Calculated properties

Within HSE06+D3(BJ), Au substituting for Sb (3-fold site) in Sb2AsS2 [C2/m] (1 in 12) is found to have a calculated HOMO-LUMO gap of 0.322 eV.

Within r2SCAN+D3(BJ), a 2D slab of Ga6Se5S [No. 8] (1L) (remark: doubtful) is found to have an electron affinity χ of 3.55 eV.

Se substituting for P (next to 4 In) in In7AlP2Sb6 [Pm] (1 in 4) was studied in DFT-HSE06, where its calculated HOMO-LUMO gap equals 0.000 eV.

The (100) surface of YFeCrSi2 [No. 119] (t_film = 5.8 Å) was studied in TASK, where its electronic density of states near the Fermi level (within about 0.2 eV) equals 0.537 states/eV per atom, its spin polarisation near the Fermi level equals 2.38 % and its maximum site-projected spin moment equals 3.695 μ_B.

The (110) surface of ScPt5Zn4 [P4/mmm] (6.1 Å film) was studied in DFT-HSE06, where its calculated E_gap equals 0.00 eV.

Within DFT-PBEsol, ZnCuSn2O6 [No. 146] (remark: doubtful: the cell and its end members may not have kept one structure) is found to have a mixing energy relative to ZnSnO3 and CuSnO3 in the R-3 structure of 7.496 meV/atom.

Within DFT-r2SCAN, the (001) surface of CaNiGa2 [Cmcm] (13.8 Å film) is found to have a mean distance to the closest neighbouring atom of 2.501 Å, a distance between the top and bottom atomic planes of the slab of 12.72 Å and a smallest interatomic separation of 2.369 Å.

Within DFT-PBEsol, Na substituting for Sc in ScTe [P63/mmc] (1 in 16) is found to have an energy of substitution of 0.31 eV.

Within HISS, the (010) surface of IrPTe [No. 29] (t_film = 6.1 Å) is found to have an electron affinity χ of 3.99 eV.

Within HISS+SOC, substitutional C on the Sn site (CSn) in SnGe2Si5 [No. 38] (1/4 substitution) is found to have a calculated max. energy gap near E_F of 1.017 eV and a calculated HOMO-LUMO gap of 1.017 eV.

Within DFT-HSE06, YSc3Al2N6 [Pm] is found to have a calculated E_gap of 1.97 eV.

Substitutional Co on the Cr site (CoCr) (12-fold site) in LaCrOSe2 [No. 12] (1/6 substitution) was studied in MS-PBEl (remark: doubtful: it includes the strain energy of another functional's geometry), where its energy of substitution equals 1.83 eV.

SnGe3O8 [C2/m] was studied in M11, where its calculated max. energy gap near E_F equals 9.517 eV and its calculated HOMO-LUMO gap equals 9.517 eV.

Substitutional Ge on the Al site (GeAl) in B20 PtAl (1/16 substitution) was studied in rVV10 (remark: doubtful: it includes the strain energy of another functional's geometry), where its energy of substitution equals 1.64 eV.

Within DFT-HSE06, Ba15LaBi4Se8 [No. 6] is found to have an electronic density of states near the Fermi level (within about 0.4 eV) of 0.581 states/eV per atom.

HfTiMoCo [No. 216] was studied in v2-sregTM, where its electronic density of states near the Fermi level (within about 0.4 eV) equals 0.924 states/eV per atom.

Substitutional zinc on the boron site in SrB₂PtO₆ [R3̄, No. 148] (substituted fraction x = 1/8) was studied in DFT-r2SCAN, where its energy of substitution equals 5.05 eV.

Within r2SCAN+rVV10, the (100) surface of CaTiF6 [No. 12] (t_film = 4.1 Å) is found to have a γ_surf of 0.43 J/m^2.

Within DFT-PBEsol, the (010) surface of Pb4SnSe2Te3 [No. 8] (t_film = 8.9 Å) is found to have an IP of 4.63 eV.

The (100) surface of HfNiSi2 [No. 129] (t_film = 11.0 Å) was studied in DFT-HSE06, where its calculated E_gap equals 0.00 eV.

Within DFT-PBEsol, the (001) surface of Ba2SnTe3 [No. 15] (t_film = 4.5 Å) is found to have a calculated E_gap of 0.86 eV.

Within r2SCAN+rVV10, the (110) surface of PtNi2CuAl4 [No. 99] (t_film = 10.3 Å) is found to have a γ_surf of 1.65 J/m^2.

Within DFT-PBEsol, a neutral vacancy on the Te sublattice (VTe) (site 3 of 7) in MgZn6Te7 [No. 160] (relative to the pure elements, supercell of 42 atoms) is found to have a ΔE_f of 3.22 eV.

A neutral Pd-on-Sc antisite defect (PdSc) (11-fold site) in Sc5Pd2As [No. 69] (relative to the pure elements, supercell of 32 atoms) was studied in r2SCAN+SOC (remark: doubtful: it includes the strain energy of another functional's geometry), where its ΔE_f equals 0.22 eV.

Within DFT-PBEsol, a neutral vacancy on the Rh sublattice (VRh) in Ru5Rh [No. 12] (Rh-rich environment, 36 atoms per supercell) is found to have a ΔE_f of 2.75 eV.

Within BEEF-vdW, a (0001)-oriented slab of V (approximately 11 Å thick) is found to have a WF of 4.04 eV.

The (001) surface of HfFe4Ge6 [I-42m] (8.6 Å film) was studied in DFT (LDA) (remark: doubtful: it includes the strain energy of another functional's geometry), where its γ_surf equals 2.38 J/m^2.

Within r2SCAN+SOC, a neutral Rh-on-Y antisite defect (RhY) in Y2RhGa6 [No. 147] (relative to the pure elements, supercell of 27 atoms) is found to have a ΔE_f of 1.89 eV.

MgY2Ag [No. 123] was studied in PET-OMat-S (machine-learned potential), where its bulk modulus K equals 49 GPa.

As measured, undoped Ga2Se3 (β, Cc) has a band gap of 1.98 eV (300 K, indirect, optical absorption). Substitutional Al on the Ga site (AlGa) in orthorhombic Ga2Se3 (1/18 substitution) was studied in vdW-DF3-opt1, where its calculated max. energy gap near E_F equals 0.504 eV and its calculated HOMO-LUMO gap equals 0.504 eV.

Within DFT-PBEsol, the (100) surface of Cs2MgCl4 [I4/mmm] (10.1 Å film) is found to have a γ_surf of 0.19 J/m^2.

The (100) surface of CaSc2Zn9 [C2/m] (12.8 Å film) was studied in DFT-r2SCAN, where its electronic density of states near the Fermi level (within about 0.2 eV) equals 0.547 states/eV per atom.